formula & space group & system & method & calculated band gap [eV] \\
\hline
Pd7Pb & Fm-3m & at 4 GPa & r2SCAN & 0.00 \\
S1 Te2 Zn3 & #1 & - & HSE06 & 1.27 \\
Mg2TaN3 & C2/c & -1.5% uniaxial strain along [010] & r2SCAN & 1.97 \\
Ni1 Pd2 Sb4 & #166 & - & rMS-RPBEl & 0.00 \\
Al1 Cu2 In1 O4 & #10 & -0.5% (100) biaxial strain & HSE06 & 2.10 \\
Pd3Ga & P63/mmc & - & HSE06 & 0.00 \\
Ca1 S1 Se1 Zn1 & #160 & - & PBEsol & 1.56 \\
N4 Ta2 Ti3 & #12 & pressure: 4 GPa & HSE06 & 0.00 \\
Cu4P3S4 & P-1 & -0.8% biaxial strain in the (001) plane & B1WC & 2.05 \\
RbYO2 & R-3m & - & PBEsol0 & 5.84 \\
Br1 N1 Ti1 & #166 & +0.75% (0001) biaxial strain & HSE06+D3(BJ) & 1.46 \\
Hf3 Te2 & #139 & - & HSE06+D3(BJ) & 0.00 \\